Crystal; Symmetry; Case; Functional; Result
Hf2IrSi2; P4/mbm; -; r2SCAN meta-GGA; "cell parameter a 6.227 angstrom; cell parameter along the c axis 4.163 angstrom; ρ 12.45 g/cm3; mean nearest-neighbour distance 2.518 angstrom; minimum distance between any two atoms 2.378 angstrom"
2H-WSe2; P63/mmc; Cr substituting for W, 1 in 8; r²SCAN+rVV10; "cell parameter a 3.291 angstrom; cell parameter along the c axis 13.11 angstrom; mean dopant–neighbour distance over the 6 closest atoms 2.457 angstrom; relative change in volume per atom -0.880 %"
zircon-type scandium orthovanadate; -; Na substitutional on vanadium (Na_V), 1/8 substitution; HSE06 hybrid DFT; "cell parameter a 6.847 angstrom; cell parameter along the c axis 6.145 angstrom; mean dopant–neighbour distance over the 4 closest atoms 2.157 angstrom; relative change in volume per atom 2.916 %"
strontium gold phosphide SrAuP; Immm, #71; -; r2SCAN meta-GGA; "cell parameter a 4.336 angstrom; unit cell dimension b 7.533 angstrom; cell parameter along the c axis 8.517 angstrom"